## Mn$_{2}$FeB$_{2}$ in P4/mbm, (101) face, 6.4 Å film
BEEF-vdW results
remark: doubtful: it includes the strain energy of another functional's geometry
surface energy σ: 3.1 J/m2

## HfCuSi2 in P4/nmm, (100) surface, 7.3 Å film
PBEsol results
surface energy σ: 2.2 J/m2

## RbNa2H3 in Immm, (010) surface, 9.5 Å film
r2SCAN results
surface energy σ: 0.2 J/m2

## RhPtPd$_{4}$ in C2/m, (001) face, 8.4 Å film
PET-MAD-S 1.6 (machine-learned potential) results
surface energy σ: 1.8 J/m2

## Ni2AgCuIn2 in P3m1, (11-20) surface, 4.3 Å film
LDA results
surface energy σ: 1.4 J/m2

## TiSnSb in Fddd, (100) face, 8.2 Å film
r2SCAN results
surface energy σ: 1.1 J/m2

## Ti$_{2}$Ni in I4/mmm, (001) face, 14.4 Å film
r2SCAN+rVV10 results
surface energy σ: 2.5 J/m2

## CaHfN$_{2}$ in R$\bar{3}$m, (11$\bar{2}$0) face, 11.4 Å film
PET-MAD-S 1.6 (machine-learned potential) results
surface energy σ: 2.2 J/m2